Simulation summary

[r2SCAN + one-dimensional multiphonon theory with HSE06 coupling] hexagonal lanthanum oxide (space group P3̄m1), substitutional N impurity at the O site, net spin 2 μB at charge +3 and 1 μB at charge +2 (remark: one charge is never the lowest (negative U); the host also self-traps holes; such values missed their lab check badly, and real capture can be far faster): hole-capture cross section of the +2 charge state at 300 K, direct multiphonon process = 4.5e-18 cm²
[DFT (PBEsol)] a single Pt adatom on Ag(111) under 3% of biaxial tension (remark: the same calculation in r2SCAN+rVV10 missed its lab check on metal adatoms): energy of adsorption from the free atom (negative for stable adsorption) = -4.331 eV
[TASK] N-decorated O vacancy near the interface of amorphous ZrO₂ on amorphous SiO₂, 0.3 Å into the amorphous ZrO2 from interface 1 (remark: one site in one model; one charge is only metastable; the glass itself may hold the carrier; the defect moves or rebonds away from this site; includes a wider rearrangement of the stack; the same calculation in HSE06 missed its lab check): E(+4/+3) − EV, with EV of amorphous ZrO₂ = -0.69 eV
[DD-PBE0 on HSE06 geometries] cassiterite (tin dioxide), Zn-Sb pair (Zn_Sn–Sb_Sn), charge +1, spin 1, about C1 symmetry, nucleus: Zn with 5 O at 1.95 to 2.22 Å, part of the defect, 2.29 Å from the atom with the most spin: ⁶⁷Zn electric quadrupole coupling e²qQ/h = 17.8 MHz, N↑ − N↓ in the atom's Voronoi cell = -0.003 electrons
[r2SCAN-D4//ωB97X-D3(BJ)] pre-reactive complex for the oxidative addition reaction Rh(CH₂CHCH₂)(CO) + SiHCl₃ → RhH(CH₂CHCH₂)(SiCl₃)(CO) in the gas phase, singlet (remark: not checked against measurements): enthalpy relative to the separated reactants at 298 K = -117.4 kJ mol⁻¹
[hybrid DFT (HSE06)] C on Si's site with added F near the interface of nitrided SiO2 on the polar faces of 4H-SiC, 3.2 Å into the 4H-SiC from interface 1, the Si face, (0001), of 4H-SiC against nitrided SiO2 (remark: one site in one model): total spin magnetisation in charge state -1 = 0.00 μB
[DFT (r2SCAN)] amorphous La₂Si₂O₇ with one added Ga atom, charge +2, mean over cells' lowest sites (remark: this method missed its lab check; a learned potential made the glass): nearest-neighbour distance from Ga = 1.83 Å
[r2SCAN on r2SCAN+rVV10 geometries] free-standing (011) slab of polar orthorhombic (Pca21) HfO₂ with 8 cation layers, polar axis c, with 1 × (Cl⁻ added on the positive face and H⁺ added on the negative face) per 37 Å² cell (remark: not checked against measurements; the bare film is only metastable): energy of reaction of the pristine film with HCl, per charge pair formed on its faces (negative if exothermic) = -3.365 eV
[rev-vdW-DF2] solid Fe(C7H3N2)(C5H5) (C7H3N2 has SMILES N#CC1=CC=CC1=C=[N-]), molecular crystal, space group P21/m, 2 formula units per primitive cell: average Fe-C bond distance = 2.037 Å, shortest intermolecular N···H distance = 2.49 Å, shortest intermolecular C···H distance = 2.83 Å, shortest intermolecular N···C distance = 3.38 Å, shortest intermolecular Fe···N distance = 3.99 Å
[DD-PBE0 on HSE06 geometries] zinc-blende GaAs (space group F-43m), Ga on As's site next to Ga on As's site, charge +1, spin 1/2, about Cs symmetry, nucleus: Ga with 3 As at 2.45 to 2.54 Å and 1 Ga at 2.56 Å, 5.14 Å from the atom with the most spin (remark: the ground state is unsure): N↑ − N↓ in the atom's Voronoi cell = -0.007 electrons
[DFT (r2SCAN)] Ta (space group Im-3m), free-standing 1.54 nm diameter [110] nanowire, 48 atoms per repeat (remark: magnetic here, unlike the bulk, perhaps spuriously): average bond length change upon relaxation from the ideal cut = -1.8 %, maximum wire width measured from nucleus to nucleus = 14.6 Å
[hybrid DFT (HSE06)] In on Al's site near the interface of Al2O3 on As-terminated In0.5Ga0.5As(001), 0.4 Å into the amorphous Al2O3 from interface 1, the upper As-terminated (001) face of In0.5Ga0.5As against Al2O3, at a site bonded to 4 O, Fermi level at the VBM of In0.5Ga0.5As, against tetragonal In and fcc Al (remark: one site in one model; includes a wider rearrangement of the stack; a hybrid's energy for a metal is a doubtful reference; not checked against measurements): formation energy, charge state 0 = 3.58 eV
[hybrid DFT (HSE06)] B3 aluminum phosphide, substitutional vanadium impurity at the Al site, with the pure elements as reservoirs (remark: a hybrid suits this metal reservoir poorly; not checked against measurements): energy of defect formation with the Fermi level at the gap centre = 0.62 eV, lowest-formation-energy charge state at midgap = 0.00 e, defect formation energy of the +1 charge state for EF at the valence band edge = 0.53 eV, defect formation energy of the 0 charge state for EF at the valence band edge = 0.62 eV, defect formation energy of the -1 charge state for EF at the valence band edge = 2.67 eV
[PBE0-D3(BJ)/SMD//B3LYP-D4] the aqueous cleavage of the Si-Ge bond of Si(GeH3)(OH)2-GeH3 (a cluster model of SiGe) by HF, 4 further explicit waters, etchant at 1 mol/L, associative path (remark: this method missed its lab check; ωB97M-V's barriers for Ge and SiGe are far above those from measured etch rates): Gibbs free energy barrier at 25 °C (largest rise from the reactants or any preceding minimum) = 54.7 kJ mol⁻¹, base-10 logarithm of the per-bond Eyring rate in s⁻¹ at 25 °C and an etchant concentration of 1 mol L⁻¹ = 3.2
[HSE06 on r2SCAN geometries] amorphous In2O3, O atom (bonded to 4 In; 3.85 Å from the defect) at an O vacancy (charge +2; the missing O was bonded to 3 In; nearest metals In at 2.3 Å, In at 2.4 Å, In at 3.3 Å, In at 3.4 Å and In at 4.0 Å) (remark: such values missed their lab check; a learned potential made the glass; includes a lasting rearrangement of the glass): ¹⁷O quadrupole coupling constant (C_Q) = -2.64 MHz
[DD-PBE0 on HSE06 geometries] α-quartz SiO2 (space group P3221), B on Si's site next to interstitial Li, charge -1, spin 1/2, about C1 symmetry, nucleus: O with 2 Si at 1.60 to 1.66 Å, 1.66 Å from the atom with the most spin (remark: this charge is never the stable one): isotropic ¹⁷O hyperfine constant A_iso = -15.1 MHz, ¹⁷O dipolar hyperfine coupling T (A∥ = a_iso + 2T) = -2.00 MHz, nuclear quadrupole coupling constant of ¹⁷O = -5.59 MHz, N↑ − N↓ in the atom's Voronoi cell = 0.014 electrons
[RPBE//rev-vdW-DF2] SiH3N(CH3)2 adsorbed on Si-terminated IrSi(011) (axes b < a < c) precovered with 2.5 CH2CHCH2 per nm², 1.57 nm² cell (remark: the same calculation in rev-vdW-DF2 missed its lab check on clean surfaces; the layer rearranges into a higher form than its reference, and a lower one may exist; it may split as it lands; a pose with a barely broken bond is lower; an adsorbed state may be short-lived): adsorption energy difference from the bare surface (positive if weaker) = 1.69 eV
[DFT (PBEsol)] grain boundary diffusion of Ag along the Σ5 (210)[001] symmetric tilt grain boundary in fcc Rh (remark: the same calculation in r2SCAN missed its lab check): activation energy for diffusion along [001] (including any defect formation energy) = 2.71 eV, activation energy for diffusion along [12̄0] (including any defect formation energy) = 2.91 eV, minimum activation energy over directions, referenced to bulk diffusion = -1.11 eV, activation enthalpy of s·δ·Dgb relative to volume diffusion, lowest-energy direction = -1.90 eV
[binary-encounter-Bethe (BEB) theory on G0W0 levels//ωB97X-D3(BJ)] gaseous Mo(EtCp)(CO)(NO), name: carbonyl(ethylcyclopentadienyl)(nitrosyl)molybdenum (remark: not checked against measurements): σ_ion (total, electron impact, 50 eV) = 28.7 Å², σ_ion (total, electron impact, 70 eV) = 30.4 Å², σ_ion (total, electron impact, 100 eV) = 29.7 Å², σ_ion (total, electron impact, 200 eV) = 23.8 Å², σ_ion (total, electron impact, 500 eV) = 14.1 Å², σ_ion (total, electron impact, 1000 eV) = 8.61 Å²
[DFT (r2SCAN)] CuAl2 (space group I4/mcm), free-standing 0.75 nm thick (101) film, 12 atomic layers, both faces Al-terminated and cut 0.34 Å above the next Cu layer, with 4.3 O atoms/nm² adsorbed in an ordered layer on the top face: relaxed interlayer distance between layers 1 and 2 from the top = 0.279 Å, relaxed interlayer spacing d_2,3 (layers numbered from the top, negative as they have exchanged places) = -0.006 Å, relaxed interlayer distance between layers 3 and 4 from the top = 1.545 Å
[optB86b-vdW on r2SCAN geometries] titanium disilicide (TiSi₂) (space group Fddd), substitutional Be impurity at the Ti site (remark: not checked against measurements): solution energy of Be relative to bulk Be and bulk Ti = 3.77 eV
[r2SCAN+rVV10] tetragonal (P42/nmc) ZrO2 with Ca on 6.25% of the cation sites and compensating vacancies on 3.12% of the O sites, clamped to the polar phase's (111) plane at 0% biaxial strain, in its own lowest orientation, one quasi-random Zr30Ca2O62 cell (remark: not checked against measurements): average ion-clamped dielectric constant ε∞ = 4.97
[LAK with a full core hole on r2SCAN geometries] amorphous phase of In-Ga-Zn-O with 2:1:1 cation stoichiometry, O atom (neighbours Ga at 1.83 Å (which has 4 O), Zn at 2.04 Å (4 O), In at 2.13 Å (5 O), Zn at 2.32 Å (4 O); 2.01 Å from the defect) at an O vacancy (charge +2; the missing O was bonded to 1 In, 1 Ga and 2 Zn; nearest metals Zn at 1.9 Å, In at 2.4 Å, Zn at 2.8 Å, Ga at 2.8 Å and Ga at 3.6 Å), 1 eV broadening, energy scale calibrated to ZnO's measured peak (remark: such values missed their lab check; a learned potential made the glass; includes a lasting rearrangement of the glass): photon energy at which the O K-edge absorption cross section first reaches 0.25 Mb = 532.16 eV, centre of gravity of the oxygen K-edge X-ray absorption spectrum over 528–548 eV = 538.33 eV, position of the only O K-edge absorption peak = 535.1 eV
[LAK on r2SCAN geometries] MgZnO₂:Nb (space group Pmc2₁) with Nb substituting 12.5% of Mg, [Nb_Mg] = 2.6×10²¹ cm⁻³, ordered alloy, periodic array of neutral dopants, at the undoped r2SCAN lattice, no spin-orbit coupling (remark: not checked against measurements; one dopant per cell can't show mixed charge states): n/ND = 1